Calculated properties

## ordered ReSe0.5Te1.5 (space group P21/m)
r2SCAN+D3(BJ) results
average Re-site bond length (8 nearest neighbors): 2.718 Å